crystal  space group  theory  resistivity–mean free path product along the worst axis [×10⁻¹⁶ Ω m²]
orthorhombic PdBaH4  #63  r2SCAN meta-GGA  48.2